| Crystal | Symmetry | Method | Result |
|---|---|---|---|
| La2Ru4Ge3P | P4mm | r2SCAN | unscreened Drude plasma frequency ħω_p 3.70 eV; minimum Drude plasma frequency over polarization directions 3.11 eV; energy of the lowest-lying plasmon 15.60 eV; solar absorptance of an opaque sample 51 %; visible transmittance T_vis at a film thickness of 10 nm 28 %; spectral width of the indefinite-permittivity range 0.00 eV |
| Mg3Si2 (magnesium silicide) | C2/c | r2SCAN | unscreened Drude plasma frequency ħω_p 3.47 eV; minimum Drude plasma frequency over polarization directions 2.71 eV; energy of the lowest-lying plasmon 14.25 eV; solar absorptance of an opaque sample 44 %; visible transmittance T_vis at a film thickness of 10 nm 9 %; spectral width of the indefinite-permittivity range 0.00 eV |
| RuPdZnAl intermetallic | F-43m | r2SCAN | unscreened Drude plasma frequency ħω_p 5.71 eV; energy of the lowest-lying plasmon 19.66 eV; plasmonic figure of merit −ε′/ε″ at 633 nm 0.00; solar absorptance of an opaque sample 43 %; visible transmittance T_vis at a film thickness of 10 nm 28 %; average interband dielectric loss factor ε″ over the 800–2500 nm band 18 |
| Sc3CoPd intermetallic | Fmmm | r2SCAN | unscreened Drude plasma frequency ħω_p 1.99 eV; minimum Drude plasma frequency over polarization directions 1.71 eV; energy of the lowest-lying plasmon 11.95 eV; solar absorptance of an opaque sample 46 %; visible transmittance T_vis at a film thickness of 10 nm 27 %; spectral width of the indefinite-permittivity range 0.00 eV |
| Ti7Al intermetallic | Fm-3m | r2SCAN | unscreened Drude plasma frequency ħω_p 3.28 eV; minimum Drude plasma frequency over polarization directions 3.17 eV; energy of the lowest-lying plasmon 16.75 eV; plasmonic figure of merit −ε′/ε″ at 633 nm 0.09; solar absorptance of an opaque sample 40 %; visible transmittance T_vis at a film thickness of 10 nm 25 % |
| GaMo3Te3 (gallium molybdenum telluride) | P63/m | r2SCAN+rVV10 | unscreened Drude plasma frequency ħω_p 1.59 eV; minimum Drude plasma frequency over polarization directions 0.21 eV; energy of the lowest-lying plasmon 0.57 eV; onset of interband transitions 1.14 eV; photon-energy span of the clear window above the plasmon 0.56 eV; solar absorptance of an opaque sample 52 % |
| Mg8NiZn2 intermetallic | C2/m | r2SCAN | unscreened Drude plasma frequency ħω_p 6.09 eV; minimum Drude plasma frequency over polarization directions 5.64 eV; energy of the lowest-lying plasmon 11.60 eV; plasmonic figure of merit −ε′/ε″ at 633 nm 1.0; solar absorptance of an opaque sample 22 %; visible transmittance T_vis at a film thickness of 10 nm 17 % |
| Ta14WIr intermetallic | Cmmm | r2SCAN | unscreened Drude plasma frequency ħω_p 5.62 eV; minimum Drude plasma frequency over polarization directions 4.39 eV; energy of the lowest-lying plasmon 22.62 eV; plasmonic figure of merit −ε′/ε″ at 633 nm 0.16; solar absorptance of an opaque sample 35 %; visible transmittance T_vis at a film thickness of 10 nm 24 % |
| MnGa2AsO8 | Cmmm | r2SCAN+U | unscreened Drude plasma frequency ħω_p 1.56 eV; minimum Drude plasma frequency over polarization directions 1.28 eV; energy of the lowest-lying plasmon 1.07 eV; photon-energy span of the clear window above the plasmon 0.00 eV; solar absorptance of an opaque sample 82 %; visible transmittance T_vis at a film thickness of 10 nm 86 % |
| CoPd3Pt4 intermetallic | I4/mmm | r2SCAN | unscreened Drude plasma frequency ħω_p 5.80 eV; minimum Drude plasma frequency over polarization directions 4.95 eV; plasmonic figure of merit −ε′/ε″ at 633 nm 0.82; solar absorptance of an opaque sample 25 %; visible transmittance T_vis at a film thickness of 10 nm 18 %; spectral width of the indefinite-permittivity range 0.00 eV |
| Zr5Nb intermetallic | Cmmm | r2SCAN | unscreened Drude plasma frequency ħω_p 4.61 eV; minimum Drude plasma frequency over polarization directions 4.03 eV; energy of the lowest-lying plasmon 16.63 eV; plasmonic figure of merit −ε′/ε″ at 633 nm 0.24; solar absorptance of an opaque sample 36 %; visible transmittance T_vis at a film thickness of 10 nm 26 % |
| CuAuZn2 intermetallic | I-4m2 | r2SCAN | unscreened Drude plasma frequency ħω_p 7.92 eV; minimum Drude plasma frequency over polarization directions 6.44 eV; plasmonic figure of merit −ε′/ε″ at 633 nm 0.88; solar absorptance of an opaque sample 24 %; visible transmittance T_vis at a film thickness of 10 nm 24 %; spectral width of the indefinite-permittivity range 0.00 eV |
| MgIn3Sn4 intermetallic | P4/mmm | r2SCAN | unscreened Drude plasma frequency ħω_p 8.12 eV; minimum Drude plasma frequency over polarization directions 6.32 eV; energy of the lowest-lying plasmon 12.19 eV; plasmonic figure of merit −ε′/ε″ at 633 nm 1.6; solar absorptance of an opaque sample 13 %; visible transmittance T_vis at a film thickness of 10 nm 12 % |
| CaCuZn4 intermetallic | Pmma | r2SCAN | unscreened Drude plasma frequency ħω_p 5.72 eV; minimum Drude plasma frequency over polarization directions 4.00 eV; energy of the lowest-lying plasmon 11.77 eV; plasmonic figure of merit −ε′/ε″ at 633 nm 0.74; solar absorptance of an opaque sample 26 %; visible transmittance T_vis at a film thickness of 10 nm 25 % |
| ScRh6Ge4 (scandium rhodium germanide) | P-6m2 | r2SCAN | unscreened Drude plasma frequency ħω_p 2.98 eV; minimum Drude plasma frequency over polarization directions 2.68 eV; energy of the lowest-lying plasmon 19.49 eV; solar absorptance of an opaque sample 44 %; visible transmittance T_vis at a film thickness of 10 nm 23 %; spectral width of the indefinite-permittivity range 0.00 eV |
| Ti3SnB (titanium tin boride) | Pm-3m | r2SCAN | unscreened Drude plasma frequency ħω_p 2.78 eV; energy of the lowest-lying plasmon 17.61 eV; solar absorptance of an opaque sample 51 %; visible transmittance T_vis at a film thickness of 10 nm 23 %; average interband dielectric loss factor ε″ over the 800–2500 nm band 22 |
| Co3Ru | I4/mmm | r2SCAN | unscreened Drude plasma frequency ħω_p 5.30 eV; minimum Drude plasma frequency over polarization directions 4.78 eV; energy of the lowest-lying plasmon 21.79 eV; plasmonic figure of merit −ε′/ε″ at 633 nm 0.13; solar absorptance of an opaque sample 34 %; visible transmittance T_vis at a film thickness of 10 nm 15 % |
| EuRu2As2 | I4/mmm | r2SCAN | unscreened Drude plasma frequency ħω_p 3.39 eV; minimum Drude plasma frequency over polarization directions 3.05 eV; energy of the lowest-lying plasmon 15.91 eV; solar absorptance of an opaque sample 51 %; visible transmittance T_vis at a film thickness of 10 nm 29 %; spectral width of the indefinite-permittivity range 0.00 eV |
| ScGa4 intermetallic | Imma | r2SCAN | unscreened Drude plasma frequency ħω_p 4.76 eV; minimum Drude plasma frequency over polarization directions 4.15 eV; energy of the lowest-lying plasmon 14.41 eV; plasmonic figure of merit −ε′/ε″ at 633 nm 0.48; solar absorptance of an opaque sample 28 %; visible transmittance T_vis at a film thickness of 10 nm 11 % |
| Sc6MnP2 | P-62m | r2SCAN | unscreened Drude plasma frequency ħω_p 1.75 eV; minimum Drude plasma frequency over polarization directions 1.37 eV; energy of the lowest-lying plasmon 15.64 eV; solar absorptance of an opaque sample 51 %; visible transmittance T_vis at a film thickness of 10 nm 38 %; spectral width of the indefinite-permittivity range 0.00 eV |
| Ca2Ga2Sn | Cmmm | r2SCAN | unscreened Drude plasma frequency ħω_p 5.74 eV; minimum Drude plasma frequency over polarization directions 3.76 eV; energy of the lowest-lying plasmon 12.85 eV; plasmonic figure of merit −ε′/ε″ at 633 nm 0.23; solar absorptance of an opaque sample 36 %; visible transmittance T_vis at a film thickness of 10 nm 29 % |
| SrMgAu4Sn2 intermetallic | R-3m | r2SCAN | unscreened Drude plasma frequency ħω_p 4.61 eV; minimum Drude plasma frequency over polarization directions 2.76 eV; energy of the lowest-lying plasmon 11.72 eV; plasmonic figure of merit −ε′/ε″ at 633 nm 0.46; solar absorptance of an opaque sample 31 %; visible transmittance T_vis at a film thickness of 10 nm 24 % |
| LuIrGe (lutetium iridium germanide) | Pnma | r2SCAN | unscreened Drude plasma frequency ħω_p 2.48 eV; minimum Drude plasma frequency over polarization directions 1.98 eV; energy of the lowest-lying plasmon 18.16 eV; solar absorptance of an opaque sample 53 %; visible transmittance T_vis at a film thickness of 10 nm 30 %; spectral width of the indefinite-permittivity range 0.00 eV |
| Hf3ZrC4 (hafnium zirconium carbide) | Pm-3m | r2SCAN | unscreened Drude plasma frequency ħω_p 3.33 eV; energy of the lowest-lying plasmon 16.42 eV; solar absorptance of an opaque sample 52 %; visible transmittance T_vis at a film thickness of 10 nm 33 %; average interband dielectric loss factor ε″ over the 800–2500 nm band 24 |